Simulation summary

O$_4$RhTa (space group P2/c), Mn$_{\mathrm{Rh}}$ center, substituted fraction x = 1/4
functional: DFT-HSE06
remark: doubtful: it includes the strain energy of another functional's geometry
ΔE$_{sub}$: -2.25 eV

BaAuO2 (space group P63/mmc), S substituting for O, 1 in 16
functional: DFT (LDA)
remark: doubtful: it includes the strain energy of another functional's geometry
ΔE$_{sub}$: 1.94 eV